DFT results

rev-vdW-DF2 predicts that Hf/N-terminated HfN(100) with adsorbed Hf(NH2)I3 has a nitrogen–hydrogen bond length in the adsorbate of 1.03 Å.